Relaxed structures from a DFT study of interstitial Ge at the 90° Shockley partial in Si (Fd-3m)

They can include metastable forms and reference structures, such as a clean host or a free molecule. Learned potentials proposed many of the starting structures, and made any amorphous part.

The defect in the dipole's cell (GeSi576, charge +1), relaxed in r2SCAN:
577
Lattice="18.8433 -18.9121 -0.0004 21.0148 18.9121 -0.0003 0 0 15.3992" pbc="T T T"
Si 16.45 -12.994 0.039
Si 23.085 -12.986 0.044
Si 18.667 -12.205 0.037
Si 25.258 -12.147 0.04
Si 11.926 -9.864 0.034
Si 7.473 -6.654 0.048
Si 9.705 -5.792 0.046
Si 35.849 0.42 0.035
Si 30.65 3.445 0
Si 30.691 5.836 0.013
Si 32.939 6.643 0.045
Si 26.249 9.061 0.002
Si 28.487 9.862 0.029
Si 15.173 12.161 0.035
Si 21.76 12.204 0.029
Si 17.359 12.967 0.013
Si 23.974 12.996 0.042
Si 17.272 15.308 0.042
Si 21.014 -16.151 0.09
Si 16.549 -15.351 0.072
Si 9.697 -3.376 0.066
Si 31.858 -2.933 0.08
Si 5.077 -2.749 0.1
Si 38.044 -0.412 0.114
Si 35.354 2.735 0.07
Si 8.645 2.896 0.129
Si 4.347 3.571 0.097
Si 23.881 15.356 0.079
Si 19.443 16.138 0.072
Si 4.752 -0.393 0.249
Si 2.501 0.404 0.172
Si 32.311 -0.689 0.452
Si 9.091 0.619 0.529
Si 11.358 0.627 1.425
Si 34.414 -0.617 1.502
Si 28.886 -0.452 1.733
Si 15.737 -0.4 1.694
Si 24.662 0.402 1.727
Si 19.89 -3.55 1.835
Si 13.146 -3.48 1.824
Si 26.459 -3.549 1.844
Si 15.444 -2.747 1.822
Si 22.126 -2.741 1.831
Si 22.4 -0.389 1.768
Si 17.997 0.39 1.761
Si 18.276 2.741 1.821
Si 24.951 2.75 1.837
Si 11.772 2.91 1.785
Si 20.51 3.547 1.836
Si 27.245 3.491 1.845
Si 13.985 3.597 1.805
Si 14.048 5.937 1.847
Si 15.267 -9.878 1.924
Si 21.947 -9.84 1.921
Si 28.514 -9.797 1.871
Si 17.504 -9.081 1.916
Si 24.145 -9.027 1.914
Si 30.727 -6.782 1.868
Si 17.545 -6.711 1.878
Si 24.171 -6.679 1.88
Si 13.081 -5.861 1.878
Si 19.779 -5.913 1.872
Si 26.378 -5.895 1.864
Si 28.673 -2.805 1.862
Si 20.624 5.907 1.873
Si 27.322 5.869 1.889
Si 16.255 6.702 1.869
Si 22.856 6.699 1.883
Si 9.681 6.8 1.863
Si 16.28 9.046 1.91
Si 22.896 9.062 1.918
Si 11.895 9.813 1.868
Si 25.126 9.849 1.93
Si 18.476 9.854 1.918
Si 17.701 -16.15 1.99
Si 19.899 -15.352 2.007
Si 19.784 -12.995 1.966
Si 15.273 -12.266 1.956
Si 21.984 -12.197 1.963
Si 10.808 -9.034 1.955
Si 10.825 -6.628 1.958
Si 32.914 -6.011 1.977
Si 6.319 -5.886 1.978
Si 32.866 -3.69 2.036
Si 6.25 -3.514 2.014
Si 35.016 -2.833 1.963
Si 8.47 -2.651 2.026
Si 31.695 2.638 1.974
Si 5.438 2.767 2.034
Si 34.057 3.345 1.98
Si 7.566 3.661 2.041
Si 34.053 5.789 1.976
Si 7.504 5.992 1.97
Si 29.58 6.636 1.952
Si 29.6 9.037 1.954
Si 18.443 12.211 1.955
Si 25.108 12.219 1.963
Si 20.648 12.989 1.959
Si 20.554 15.343 1.993
Si 22.747 16.147 2.011
Si 1.435 -0.403 2.091
Si 39.048 0.406 2.056
Si 31.067 0.327 2.163
Si 5.812 0.42 2.202
Si 8.09 -0.314 2.388
Ge 33.747 0.728 3.346
Si 12.373 -0.308 3.418
Si 14.664 0.402 3.594
Si 27.807 0.359 3.632
Si 12.025 -2.651 3.74
Si 19.072 -0.405 3.692
Si 25.591 -0.396 3.706
Si 21.324 0.404 3.702
Si 14.991 2.747 3.722
Si 17.212 3.535 3.749
Si 10.772 3.76 3.735
Si 18.626 -9.854 3.846
Si 25.221 -9.824 3.843
Si 14.157 -9.065 3.844
Si 20.841 -9.059 3.839
Si 27.418 -9.047 3.799
Si 14.191 -6.68 3.806
Si 20.871 -6.7 3.803
Si 27.419 -6.727 3.788
Si 29.638 -6.049 3.787
Si 16.444 -5.913 3.797
Si 23.083 -5.896 3.798
Si 29.646 -3.744 3.777
Si 16.546 -3.547 3.753
Si 23.178 -3.541 3.765
Si 18.805 -2.759 3.756
Si 25.393 -2.75 3.757
Si 28.308 2.684 3.805
Si 21.594 2.757 3.759
Si 23.851 3.548 3.767
Si 17.319 5.893 3.789
Si 23.961 5.911 3.804
Si 10.776 6.066 3.776
Si 12.994 6.747 3.775
Si 19.532 6.696 3.8
Si 26.213 6.682 3.819
Si 12.998 9.069 3.796
Si 19.569 9.057 3.837
Si 15.2 9.831 3.842
Si 21.785 9.847 3.847
Si 21.005 -16.156 3.944
Si 16.565 -15.368 3.904
Si 16.438 -13.006 3.882
Si 23.079 -12.994 3.894
Si 18.659 -12.217 3.884
Si 25.252 -12.158 3.888
Si 11.921 -9.871 3.874
Si 7.475 -6.656 3.897
Si 9.706 -5.793 3.893
Si 9.699 -3.377 3.914
Si 30.642 3.411 3.931
Si 4.34 3.565 3.947
Si 30.682 5.813 3.904
Si 32.929 6.634 3.894
Si 26.249 9.061 3.852
Si 28.488 9.859 3.88
Si 15.173 12.165 3.894
Si 21.758 12.207 3.883
Si 17.338 13.023 3.881
Si 23.973 12.996 3.893
Si 17.249 15.39 3.932
Si 23.879 15.356 3.932
Si 19.449 16.127 3.93
Si 31.769 -2.861 3.961
Si 5.075 -2.75 3.951
Si 37.999 -0.439 3.973
Si 2.49 0.399 4.03
Si 35.341 2.748 4.005
Si 8.647 2.897 3.978
Si 4.746 -0.394 4.102
Si 31.17 -0.607 4.369
Si 35.86 0.46 4.418
Si 9.097 0.62 4.376
Si 11.362 0.628 5.273
Si 28.953 -0.648 5.38
Si 15.738 -0.401 5.545
Si 17.998 0.389 5.613
Si 24.576 0.419 5.637
Si 11.773 2.911 5.634
Si 28.518 -9.792 5.722
Si 30.736 -6.777 5.722
Si 17.55 -6.7 5.728
Si 24.146 -6.707 5.728
Si 13.082 -5.863 5.726
Si 19.782 -5.909 5.724
Si 26.349 -5.943 5.71
Si 26.394 -3.612 5.685
Si 13.147 -3.481 5.673
Si 19.886 -3.549 5.689
Si 28.6 -2.932 5.675
Si 15.445 -2.748 5.672
Si 22.117 -2.742 5.689
Si 22.347 -0.388 5.653
Si 18.277 2.739 5.671
Si 24.929 2.761 5.705
Si 20.51 3.546 5.687
Si 27.219 3.515 5.727
Si 13.986 3.597 5.654
Si 14.048 5.937 5.696
Si 20.624 5.906 5.721
Si 16.255 6.699 5.719
Si 22.856 6.698 5.733
Si 9.685 6.804 5.713
Si 11.903 9.818 5.722
Si 17.682 -16.161 5.849
Si 13.077 -13.014 5.834
Si 19.775 -13.004 5.816
Si 15.309 -12.222 5.807
Si 21.974 -12.207 5.811
Si 21.935 -9.853 5.77
Si 15.286 -9.849 5.773
Si 17.517 -9.064 5.766
Si 10.809 -9.036 5.802
Si 24.13 -9.048 5.763
Si 10.826 -6.63 5.805
Si 32.914 -5.959 5.81
Si 6.322 -5.887 5.827
Si 27.312 5.886 5.754
Si 7.506 5.995 5.82
Si 29.573 6.642 5.82
Si 16.28 9.043 5.76
Si 29.599 9.041 5.811
Si 22.897 9.061 5.768
Si 25.127 9.848 5.78
Si 18.474 9.857 5.762
Si 18.439 12.216 5.797
Si 25.11 12.218 5.812
Si 20.644 12.995 5.813
Si 19.883 -15.361 5.859
Si 32.852 -3.618 5.879
Si 6.253 -3.516 5.862
Si 8.473 -2.651 5.874
Si 34.988 -2.733 5.872
Si 1.42 -0.405 5.948
Si 39.018 0.393 5.918
Si 31.926 2.671 5.851
Si 5.441 2.768 5.881
Si 34.148 3.531 5.887
Si 7.569 3.663 5.889
Si 20.549 15.35 5.86
Si 22.746 16.149 5.864
Si 5.822 0.422 6.045
Si 34.593 -0.397 6.151
Si 8.097 -0.313 6.234
Si 32.283 0.339 6.184
Si 12.374 -0.308 7.268
Si 28.001 0.314 7.355
Si 14.665 0.403 7.446
Si 25.714 -0.398 7.495
Si 27.419 -6.729 7.638
Si 29.64 -6.05 7.639
Si 16.446 -5.909 7.648
Si 23.089 -5.892 7.65
Si 29.64 -3.747 7.614
Si 16.544 -3.545 7.606
Si 23.187 -3.535 7.617
Si 18.802 -2.758 7.611
Si 12.027 -2.651 7.589
Si 25.406 -2.745 7.602
Si 19.054 -0.404 7.558
Si 21.296 0.409 7.58
Si 14.989 2.748 7.573
Si 28.373 2.66 7.615
Si 21.586 2.759 7.617
Si 17.212 3.532 7.598
Si 23.841 3.556 7.631
Si 10.771 3.76 7.584
Si 17.319 5.888 7.637
Si 10.776 6.065 7.627
Si 12.995 6.743 7.626
Si 19.531 6.696 7.647
Si 12.998 9.064 7.648
Si 16.448 -12.998 7.737
Si 23.08 -12.993 7.742
Si 18.664 -12.209 7.735
Si 25.253 -12.158 7.738
Si 11.921 -9.849 7.731
Si 18.63 -9.848 7.697
Si 25.221 -9.825 7.693
Si 14.163 -9.056 7.695
Si 20.845 -9.055 7.691
Si 27.419 -9.049 7.65
Si 7.476 -6.652 7.748
Si 14.193 -6.675 7.657
Si 20.875 -6.695 7.654
Si 9.707 -5.792 7.742
Si 30.704 5.796 7.745
Si 23.956 5.918 7.661
Si 26.207 6.692 7.679
Si 19.569 9.057 7.68
Si 26.248 9.068 7.707
Si 15.195 9.84 7.683
Si 21.785 9.845 7.695
Si 28.488 9.864 7.734
Si 15.165 12.177 7.727
Si 21.761 12.205 7.73
Si 17.342 13.004 7.73
Si 23.975 12.996 7.74
Si 21.01 -16.154 7.789
Si 16.547 -15.36 7.769
Si 9.7 -3.376 7.763
Si 31.767 -2.868 7.822
Si 5.08 -2.749 7.797
Si 35.345 2.75 7.807
Si 8.646 2.897 7.828
Si 30.71 3.378 7.761
Si 4.344 3.566 7.795
Si 32.935 6.667 7.751
Si 17.245 15.359 7.779
Si 23.885 15.355 7.778
Si 19.426 16.157 7.784
Si 4.76 -0.393 7.943
Si 37.937 -0.399 7.853
Si 2.511 0.404 7.864
Si 35.671 0.4 8.011
Si 31.3 -0.589 8.214
Si 9.097 0.62 8.225
Si 11.361 0.628 9.123
Si 29.056 -0.61 9.19
Si 15.732 -0.4 9.401
Si 24.665 0.405 9.446
Si 26.429 -3.584 9.53
Si 13.146 -3.479 9.524
Si 19.893 -3.544 9.54
Si 28.644 -2.895 9.517
Si 15.444 -2.746 9.525
Si 22.127 -2.737 9.538
Si 22.403 -0.387 9.485
Si 17.989 0.391 9.475
Si 18.27 2.74 9.525
Si 24.959 2.752 9.54
Si 11.772 2.911 9.484
Si 20.502 3.549 9.54
Si 27.26 3.489 9.547
Si 13.985 3.599 9.506
Si 14.046 5.939 9.549
Si 15.29 -9.842 9.625
Si 21.944 -9.844 9.62
Si 28.517 -9.795 9.573
Si 17.521 -9.059 9.617
Si 24.14 -9.037 9.614
Si 30.736 -6.784 9.573
Si 17.554 -6.695 9.579
Si 24.161 -6.693 9.578
Si 13.082 -5.859 9.578
Si 19.786 -5.904 9.575
Si 26.367 -5.922 9.56
Si 20.62 5.908 9.571
Si 27.328 5.869 9.591
Si 16.255 6.699 9.563
Si 22.851 6.703 9.586
Si 9.683 6.801 9.564
Si 16.281 9.042 9.598
Si 22.895 9.064 9.619
Si 11.901 9.813 9.573
Si 18.478 9.848 9.609
Si 25.124 9.854 9.632
Si 18.449 12.202 9.642
Si 17.7 -16.144 9.697
Si 19.898 -15.35 9.705
Si 13.083 -13.012 9.677
Si 19.785 -12.994 9.664
Si 15.313 -12.213 9.658
Si 21.983 -12.199 9.661
Si 10.809 -9.024 9.657
Si 10.825 -6.622 9.658
Si 32.917 -5.978 9.66
Si 6.32 -5.882 9.675
Si 32.858 -3.645 9.724
Si 6.253 -3.512 9.711
Si 34.994 -2.763 9.718
Si 8.475 -2.651 9.724
Si 39.07 0.411 9.737
Si 31.952 2.659 9.72
Si 5.44 2.768 9.732
Si 34.173 3.531 9.71
Si 7.568 3.662 9.74
Si 7.505 5.994 9.67
Si 29.587 6.633 9.658
Si 29.604 9.037 9.657
Si 25.11 12.222 9.662
Si 20.649 12.995 9.656
Si 20.553 15.351 9.693
Si 22.75 16.148 9.706
Si 1.45 -0.402 9.773
Si 34.61 -0.423 9.907
Si 5.823 0.422 9.894
Si 8.098 -0.313 10.084
Si 32.331 0.319 10.077
Si 12.368 -0.308 11.12
Si 28.066 0.322 11.199
Si 25.766 -0.392 11.34
Si 14.657 0.403 11.298
Si 12.024 -2.651 11.441
Si 25.426 -2.734 11.448
Si 19.079 -0.403 11.402
Si 21.336 0.406 11.416
Si 14.988 2.747 11.424
Si 10.771 3.76 11.435
Si 18.638 -9.84 11.547
Si 25.225 -9.82 11.544
Si 14.166 -9.051 11.546
Si 20.853 -9.047 11.541
Si 27.422 -9.042 11.501
Si 14.195 -6.671 11.508
Si 20.885 -6.688 11.504
Si 27.427 -6.721 11.488
Si 29.647 -6.04 11.489
Si 16.449 -5.906 11.499
Si 23.099 -5.883 11.499
Si 29.658 -3.735 11.464
Si 16.548 -3.542 11.456
Si 23.203 -3.526 11.464
Si 18.809 -2.755 11.461
Si 28.392 2.669 11.462
Si 21.594 2.759 11.459
Si 17.208 3.537 11.45
Si 23.851 3.548 11.464
Si 17.316 5.894 11.488
Si 23.96 5.911 11.503
Si 10.775 6.066 11.479
Si 12.992 6.748 11.479
Si 19.531 6.693 11.498
Si 26.211 6.685 11.513
Si 12.995 9.071 11.505
Si 19.571 9.05 11.529
Si 26.249 9.064 11.55
Si 15.202 9.822 11.527
Si 21.785 9.847 11.545
Si 21.01 -16.152 11.64
Si 16.566 -15.343 11.618
Si 16.46 -12.985 11.586
Si 23.082 -12.99 11.594
Si 18.674 -12.2 11.584
Si 25.255 -12.154 11.589
Si 11.925 -9.847 11.58
Si 7.473 -6.649 11.594
Si 9.706 -5.791 11.596
Si 9.698 -3.375 11.616
Si 5.079 -2.748 11.648
Si 35.37 2.766 11.628
Si 30.728 3.389 11.61
Si 4.344 3.569 11.646
Si 30.712 5.805 11.593
Si 32.944 6.67 11.596
Si 28.486 9.869 11.574
Si 15.182 12.151 11.564
Si 21.761 12.207 11.577
Si 17.357 12.985 11.572
Si 23.975 12.997 11.591
Si 17.27 15.335 11.612
Si 23.883 15.357 11.627
Si 19.445 16.151 11.619
Si 31.796 -2.89 11.674
Si 38.03 -0.396 11.66
Si 2.512 0.405 11.71
Si 35.812 0.429 11.665
Si 8.646 2.898 11.678
Si 4.76 -0.392 11.793
Si 31.371 -0.612 12.092
Si 9.092 0.62 12.078
Si 11.357 0.627 12.975
Si 29.12 -0.594 13.054
Si 15.736 -0.4 13.245
Si 22.428 -0.385 13.335
Si 17.995 0.391 13.313
Si 24.701 0.403 13.296
Si 11.771 2.909 13.335
Si 28.519 -9.787 13.425
Si 30.737 -6.755 13.434
Si 17.558 -6.692 13.428
Si 24.169 -6.685 13.429
Si 13.082 -5.861 13.429
Si 19.791 -5.901 13.424
Si 26.376 -5.911 13.41
Si 26.442 -3.572 13.38
Si 13.146 -3.479 13.375
Si 19.902 -3.541 13.389
Si 28.656 -2.869 13.361
Si 15.444 -2.746 13.373
Si 22.14 -2.734 13.387
Si 18.275 2.742 13.371
Si 24.954 2.754 13.381
Si 20.509 3.549 13.386
Si 27.241 3.5 13.375
Si 13.984 3.596 13.356
Si 14.047 5.935 13.397
Si 20.623 5.909 13.422
Si 27.322 5.877 13.433
Si 16.253 6.7 13.418
Si 22.855 6.699 13.432
Si 9.684 6.807 13.415
Si 11.899 9.834 13.43
Si 13.096 -13.008 13.52
Si 19.785 -12.993 13.517
Si 15.321 -12.206 13.507
Si 21.983 -12.196 13.513
Si 15.294 -9.838 13.475
Si 21.946 -9.841 13.471
Si 17.525 -9.055 13.467
Si 10.81 -9.031 13.508
Si 24.143 -9.031 13.464
Si 10.826 -6.626 13.51
Si 32.941 -6.011 13.495
Si 6.32 -5.886 13.527
Si 32.912 -3.692 13.549
Si 35.032 -2.765 13.532
Si 34.804 -0.392 13.549
Si 34.19 3.537 13.544
Si 7.506 5.997 13.521
Si 29.575 6.658 13.488
Si 16.28 9.044 13.455
Si 22.896 9.061 13.466
Si 29.598 9.052 13.497
Si 18.481 9.836 13.458
Si 25.126 9.849 13.479
Si 18.455 12.185 13.488
Si 25.109 12.219 13.512
Si 20.65 12.992 13.506
Si 20.554 15.348 13.54
Si 17.697 -16.146 13.552
Si 19.895 -15.349 13.559
Si 6.251 -3.514 13.563
Si 8.471 -2.651 13.575
Si 1.456 -0.4 13.625
Si 39.081 0.411 13.59
Si 31.972 2.681 13.564
Si 5.441 2.769 13.582
Si 7.569 3.665 13.59
Si 22.75 16.148 13.557
Si 5.816 0.422 13.748
Si 32.579 0.372 13.786
Si 8.092 -0.313 13.936
Si 12.37 -0.308 14.969
Si 28.124 0.338 15.073
Si 14.661 0.403 15.145
Si 19.073 -0.404 15.243
Si 25.803 -0.394 15.199
Si 21.326 0.406 15.25
Si 27.443 -6.695 15.341
Si 29.655 -5.968 15.349
Si 16.446 -5.91 15.348
Si 23.1 -5.882 15.349
Si 29.666 -3.637 15.332
Si 16.547 -3.545 15.304
Si 23.211 -3.524 15.316
Si 18.806 -2.756 15.306
Si 12.024 -2.65 15.29
Si 25.44 -2.732 15.303
Si 14.99 2.748 15.272
Si 28.355 2.692 15.29
Si 21.596 2.758 15.308
Si 17.211 3.536 15.299
Si 23.855 3.548 15.313
Si 10.77 3.758 15.285
Si 17.318 5.894 15.339
Si 10.775 6.064 15.327
Si 12.993 6.743 15.325
Si 12.997 9.064 15.347
Si 18.634 -9.845 15.397
Si 25.232 -9.809 15.394
Si 14.161 -9.059 15.396
Si 20.85 -9.049 15.391
Si 27.43 -9.023 15.351
Si 14.193 -6.676 15.358
Si 20.884 -6.689 15.354
Si 23.961 5.911 15.353
Si 19.532 6.697 15.351
Si 26.213 6.681 15.366
Si 19.569 9.056 15.387
Si 15.198 9.829 15.387
Si 21.785 9.845 15.395
